Computed values

At the an independent-particle absorption spectrum (r2SCAN, shifted to HSE06's gap) level, orthorhombic Ba<sub>3</sub>BP<sub>3</sub>O<sub>12</sub> (space group Ibca, #73) (gap: HSE06, wavelength: 589, thickness: 500) shows a computed blueshift of the optical absorption onset from the electronic band gap of 0.71 eV, a refractive index at 589 nm of 1.64 and a Δn at 589 nm of 0.022.
According to HSE06+D3, monoclinic GaSbS<sub>4</sub> (space group P2/m, #10) (temperature: 300) has a maximum directional lattice thermal conductivity κ<sub>lat</sub> at T = 300 K (BTE with HSE06 force constants) of 10.05 W/mK, a κ<sub>L</sub>,avg (300 K, isotopically pure, BTE, HSE06) of 7.23 W/mK, a 4ph share of the total scattering rate of heat-carrying phonons at 300 K (HSE06 phonon BTE) of 4.6 %, a HSE06 BTE mean free path Λ<sub>50</sub> at 50% thermal conductivity accumulation at 300 K of 47.4 nm, a HSE06 lattice thermal conductivity in the a direction at 300 K from the phonon BTE of 8.66 W/mK and a bb component of the lattice thermal conductivity tensor at 300 K (BTE with HSE06 force constants) of 10.05 W/mK.